Simulation summary

According to DFT-r2SCAN, Fe4RuSi7 in Amm2, no. 38 (far pair) has a shortest Ru···Ru pair distance d_min of 3.764 angstrom.
At the rVV10 level, Sn2Te3 in R-3m shows a volume per atom of 33.3 Å^3/atom.